{"formula": "Ag2MgSiTe4", "sg": "I-42m, No. 121", "xc": "DFT (r2SCAN)", "bulk modulus K [GPa]": 44}
{"formula": "Ca3Ga2Sn2", "sg": "Immm, No. 71", "xc": "DFT (r2SCAN)", "bulk modulus K [GPa]": 46}
{"formula": "TaZn7Ge8As12P4", "sg": "P1, No. 1", "xc": "DFT (r2SCAN)", "bulk modulus K [GPa]": 71}
{"formula": "FeAs3O6", "sg": "Cmc21, No. 36", "xc": "r²SCAN+U", "bulk modulus K [GPa]": 18}
{"formula": "Y3SiS2", "sg": "Immm", "xc": "DFT (r2SCAN)", "bulk modulus K [GPa]": 84}
{"formula": "Sc6Pd7Al16", "sg": "Fm-3m", "xc": "r²SCAN+rVV10", "bulk modulus K [GPa]": 125}
{"formula": "MgTe2O5", "sg": "Pbcn, No. 60", "xc": "r²SCAN+rVV10", "bulk modulus K [GPa]": 69}
{"formula": "Y2BiO2", "sg": "I4/mmm, No. 139", "xc": "DFT (r2SCAN)", "bulk modulus K [GPa]": 76}